{"compound": "HfMoN", "space_group": "P4/nmm", "system": "(001) surface", "method": "the study of adsorption in HSE06 (starting from r2SCAN's structures)", "adsorption energy of CO by HSE06 [eV]": -0.665}